Calculated properties

We ran r²SCAN+rVV10 on TiP2S6 (space group Fdd2) (remark: no self-trapped carrier was found) and found that its hole self-trapping energy is 0.00 eV.

We ran DFT-r2SCAN on ordered AlAs0.5P0.5 (space group P-4m2) (remark: no self-trapped carrier was found) and found that its hole self-trapping energy is 0.00 eV.

When NaSCN (space group Pnma) is calculated with DFT-r2SCAN, the hole self-trapping energy is 0.50 eV and the depth of the self-trapped hole's level is 1.68 eV.

We ran r²SCAN+rVV10 on ZrGeTe4 (space group Cmc21) (remark: no self-trapped carrier was found) and found that its hole self-trapping energy is 0.00 eV.

When ordered Cd0.75Zn0.25S (space group P-43m) is calculated with r²SCAN+rVV10 (remark: no self-trapped carrier was found), the hole self-trapping energy is 0.00 eV.

When HgH10C6O2 (space group P2_1/c) is calculated with r²SCAN+rVV10 (remark: no self-trapped carrier was found), the hole self-trapping energy is 0.00 eV.

We ran r²SCAN+rVV10 on Ho2O2Se (space group P-3m1) (remark: no self-trapped carrier was found) and found that its hole self-trapping energy is 0.00 eV.

When AlSiCN (space group Pmn21) is calculated with r²SCAN+rVV10 (remark: no self-trapped carrier was found), the hole self-trapping energy is 0.00 eV.

When Sc2Ti2O7 (scandium titanium oxide) (space group C2/m) is calculated with DFT-r2SCAN, the hole self-trapping energy is 0.69 eV and the depth of the self-trapped hole's level is 1.92 eV.

We ran r²SCAN+rVV10 on C2H4O2SeS (space group Pc) (remark: no self-trapped carrier was found) and found that its hole self-trapping energy is 0.00 eV.

We ran DFT-r2SCAN on Ag2GeTeS2 (space group Imm2) (remark: no self-trapped carrier was found) and found that its hole self-trapping energy is 0.00 eV.

We ran r²SCAN+rVV10 on Sr8P5F (space group I-4) (remark: no self-trapped carrier was found) and found that its hole self-trapping energy is 0.00 eV.

We ran r²SCAN+rVV10 on BiAl(BO3)2 (space group R-3) and found that its hole self-trapping energy is 0.45 eV and its depth of the self-trapped hole's level is 1.31 eV.

When Ga4SiC4 (space group P6_3mc) is calculated with DFT-r2SCAN (remark: no self-trapped carrier was found), the hole self-trapping energy is 0.00 eV.

When Tl2Ge2Se5 (space group C2/c) is calculated with r²SCAN+rVV10 (remark: no self-trapped carrier was found), the hole self-trapping energy is 0.00 eV.

We ran r²SCAN+rVV10 on δ-GaSe (space group P6_3mc) (remark: no self-trapped carrier was found) and found that its hole self-trapping energy is 0.00 eV.

We ran DFT-r2SCAN on ZnGaAsS (space group Pmn2_1) (remark: no self-trapped carrier was found) and found that its hole self-trapping energy is 0.00 eV.

When ordered Mg0.5Zn0.5S (space group Pna2_1) is calculated with DFT-r2SCAN (remark: no self-trapped carrier was found), the hole self-trapping energy is 0.00 eV.

When Zn3BeS4 (zinc beryllium sulfide) (space group I-42m) is calculated with DFT-r2SCAN (remark: no self-trapped carrier was found), the hole self-trapping energy is 0.00 eV.

We ran r²SCAN+rVV10 on ordered Mg0.5Zn0.5Se (space group P-4m2) (remark: no self-trapped carrier was found) and found that its hole self-trapping energy is 0.00 eV.

We ran r²SCAN+rVV10 on chalcopyrite MgSiAs2 (space group I-42d) (remark: no self-trapped carrier was found) and found that its hole self-trapping energy is 0.00 eV.

We ran r²SCAN+rVV10 on alpha-quartz GeO2 (space group P3121) and found that its hole self-trapping energy is 0.79 eV and its depth of the self-trapped hole's level is 2.15 eV.

We ran DFT-r2SCAN on Hf3SnO8 (hafnium tin oxide) (space group P1) and found that its hole self-trapping energy is 0.61 eV, its depth of the self-trapped hole's level is 1.70 eV and its depth of the level of a hole self-trapped on O is 1.70 eV.

When YWB4 (space group Pbam) is calculated with DFT-r2SCAN (remark: no self-trapped carrier was found), the hole self-trapping energy is 0.00 eV.